Calculated properties

formula	symmetry	system	functional	γ_surf [J m⁻²]
AgZnGaTe3	C222_1	(100) facet	r2SCAN+rVV10	0.46